First-principles data

crystal	space group	system	theory	remark	result
Ag6InSb	Pmm2	neutral Ag vacancy (site 2 of 4), 32-atom cell, from the pure elements	OFR2	doubtful: it includes the strain energy of another functional's geometry	formation energy 0.4 eV
TiBr2	C2/m	sheet, 2 layers	HSE06+D3	-	ionization potential 4.8 eV